Calculated properties

Q: What does r2SCAN meta-GGA give for Zr3AuP (Cmcm)?
A: The calculated bandgap energy is 0.00 eV.